DFT results

When SnZr3O8 (I-42m) is calculated with rigid-ion Morse (force field) (remark: doubtful: the cell and its end members may not have kept one structure), the E_mix (ref. ZrO2 and SnO2, both P42/nmc) is 20.48 meV per atom. When SnZrO4 (I41/a) is calculated with r2SCAN+D3(BJ) (remark: doubtful: the cell and its end members may not have kept one structure), the E_mix (ref. ZrO2 and SnO2, both P42/nmc) is -19.22 meV per atom.